Calculated properties

When a neutral F interstitial in W2Re2SSe7 (P1) (24-atom cell, from the pure elements) is calculated with PET-MAD-S 1.6 (machine-learned potential) (remark: doubtful: it includes the strain energy of another functional's geometry), the defect formation enthalpy ΔH_f is -1.7 eV.

We ran PBEsol on a V_Ru^{×} center in RuCo2Cu (P4/mmm) (32 atoms per supercell, pure elements as reference) and found that its defect formation enthalpy ΔH_f is 1.2 eV.